Simulation summary

Compound	Symmetry	Case	Method	Remark	Surface formation energy [J/m2]
Ni2CrO5	I41/amd	(114) surface	r²SCAN+U	may be polar	0.96